Computed values

| compound | system | theory | remark | oxygen-17 quadrupolar coupling C_Q [MHz] |
|---|---|---|---|---|
| a-InGaZnO4 (low density, 4.75 g/cc) | O atom (bonded to 2 In and 1 Ga; to 2 In and 2 Ga without the defect; 2.81 Å from the defect) at an O vacancy (charge +2; the missing O was bonded to 1 In, 1 Ga and 1 Zn; nearest metals In at 2.4 Å, Zn at 2.5 Å, Ga at 3.0 Å, Ga at 3.4 Å and Zn at 3.8 Å) | LAK on r²SCAN geometries | such values missed their lab check; a learned potential made the glass; includes a lasting rearrangement of the glass | 4.17 |